Within HSE06+D3(BJ), HfTiSe₄ (space group P2/m) (+1% biaxial strain in the (100) plane) is found to have a calculated electronic band gap of 0.23 eV.
Within HSEsol, Hf₃C (space group Immm) is found to have a cell volume per atom of 18.0 Å³/atom.
GaAl₂As₃ (space group Immm) was studied in DFT (r2SCAN), where its unit-cell edge length a equals 3.749 Å, its b-axis length equals 5.267 Å, its lattice constant c equals 11.25 Å, its theoretical density equals 5.208 g cm⁻³ and its ⟨dNN⟩ equals 2.624 Å.
Within DFT (r2SCAN), Zn₆Se₅S (space group P31m) is found to have an electron effective mass m* of 0.14 m_e.